First-principles data

crystal	case	method	remark	result
gaseous Ta(NEt)Cl3	name: trichloro(ethylimido)tantalum	ωB97X-D3(BJ)	-	zero-point energy 2.053 eV
gaseous Ge(iPr)Cl3⁺	doublet, cation of: trichloro(isopropyl)germane	ωB97X-D3(BJ)	-	zero-point energy 2.623 eV
gaseous HfCpBr2	name: dibromo(cyclopentadienyl)hafnium	ωB97X-D3(BJ)	-	zero-point energy 2.352 eV
gaseous InCl(NEtMe)⁺	singlet, rearranged, cation of: chloro(ethylmethylamido)indium	ωB97X-D3(BJ)	the ion is at best metastable	zero-point energy 3.079 eV
gaseous Ru(PH3)	name: (phosphine)ruthenium	ωB97X-D3(BJ)	a species has a lower, rearranged form	zero-point energy 0.747 eV; lowest harmonic wavenumber 421 cm-1; highest harmonic wavenumber 2449 cm-1
gaseous Ge(O)Me2	name: dimethyloxogermanium	ωB97X-D3(BJ)	-	zero-point energy 2.066 eV
gaseous TiMe4⁻	doublet, anion of: tetramethyltitanium	ωB97X-D3(BJ)	-	zero-point energy 3.638 eV
gaseous C2H5Br	name: bromoethane	ωB97X-D3(BJ)	-	zero-point energy 1.814 eV; lowest harmonic wavenumber 260 cm-1; highest harmonic wavenumber 3190 cm-1
gaseous SnH2F2⁻	doublet, anion of: difluorodihydridotin	ωB97X-D3(BJ)	-	zero-point energy 0.419 eV; lowest harmonic wavenumber 123 cm-1; highest harmonic wavenumber 1808 cm-1
gaseous Si2Br6⁺	doublet, cation of: hexabromodisilane	ωB97X-D3(BJ)	-	zero-point energy 0.252 eV; lowest harmonic wavenumber 28 cm-1; highest harmonic wavenumber 576 cm-1
gaseous ScCl3(CO)⁻	doublet, anion of: carbonyltrichloroscandium	ωB97X-D3(BJ)	-	zero-point energy 0.271 eV; lowest harmonic wavenumber 35 cm-1; highest harmonic wavenumber 1967 cm-1
gaseous GaMeF	name: fluoro(methyl)gallium	ωB97X-D3(BJ)	-	zero-point energy 1.006 eV; lowest harmonic wavenumber 65 cm-1; highest harmonic wavenumber 3190 cm-1
gaseous AlMe(NH2)	name: amido(methyl)aluminium	ωB97X-D3(BJ)	-	zero-point energy 1.651 eV; lowest harmonic wavenumber 36 cm-1; highest harmonic wavenumber 3689 cm-1
gaseous CoFCl⁻	triplet, anion of: chlorofluorocobalt	ωB97X-D3(BJ)	-	zero-point energy 0.070 eV
gaseous OsMe2	name: dimethylosmium	ωB97X-D3(BJ)	-	zero-point energy 1.890 eV
gaseous ZrCp(NMe2)⁺	doublet, rearranged, cation of: (cyclopentadienyl)(dimethylamido)zirconium	ωB97X-D3(BJ)	-	zero-point energy 4.565 eV
gaseous Rh(OMe)2	name: dimethoxorhodium	ωB97X-D3(BJ)	-	zero-point energy 2.210 eV
gaseous AlF(OH)2	name: fluorodihydroxoaluminium	ωB97X-D3(BJ)	-	zero-point energy 0.824 eV; lowest harmonic wavenumber 223 cm-1; highest harmonic wavenumber 3969 cm-1
gaseous MnOBr2	name: dibromooxomanganese	ωB97X-D3(BJ)	-	zero-point energy 0.125 eV
gaseous SnCl4(py)⁻	doublet, anion of: tetrachloro(pyridine)tin	ωB97X-D3(BJ)	-	zero-point energy 2.572 eV
gaseous PH2(CF3)⁺	doublet, cation of: (trifluoromethyl)phosphine	ωB97X-D3(BJ)	-	zero-point energy 0.858 eV; lowest harmonic wavenumber 109 cm-1; highest harmonic wavenumber 2547 cm-1
gaseous LiMe⁻	doublet, anion of: methyllithium	ωB97X-D3(BJ)	more diffuse functions might bind the anion more	zero-point energy 0.889 eV; lowest harmonic wavenumber 380 cm-1; highest harmonic wavenumber 3019 cm-1
gaseous BMeBr	name: bromo(methyl)boron	ωB97X-D3(BJ)	-	zero-point energy 1.062 eV; lowest harmonic wavenumber 62 cm-1; highest harmonic wavenumber 3153 cm-1
gaseous GeEtCl⁺	doublet, cation of: chloro(ethyl)germanium	ωB97X-D3(BJ)	-	zero-point energy 1.790 eV
gaseous WO2I	name: iododioxotungsten	ωB97X-D3(BJ)	-	zero-point energy 0.178 eV
gaseous WCl(NH2)⁺	quartet, cation of: amidochlorotungsten	ωB97X-D3(BJ)	-	zero-point energy 0.721 eV; lowest harmonic wavenumber 123 cm-1; highest harmonic wavenumber 3578 cm-1
gaseous TaCl4(OEt)	name: tetrachloro(ethoxo)tantalum	ωB97X-D3(BJ)	-	zero-point energy 2.077 eV
gaseous SnCl2(NH2)2⁺	doublet, cation of: diamidodichlorotin	ωB97X-D3(BJ)	-	zero-point energy 1.420 eV
gaseous Ru(NH2)⁺	quintet, cation of: amidoruthenium	ωB97X-D3(BJ)	-	zero-point energy 0.644 eV
gaseous XeF⁻	singlet, in loosely held pieces, anion of: xenon monofluoride	ωB97X-D3(BJ)	-	zero-point energy 0.007 eV; harmonic wavenumber 114 cm-1
gaseous Sn(allyl)2⁻	doublet, rearranged, anion of: bis(allyl)tin	ωB97X-D3(BJ)	-	zero-point energy 3.759 eV
gaseous Rh(NH2)⁻	doublet, anion of: amidorhodium	ωB97X-D3(BJ)	-	zero-point energy 0.639 eV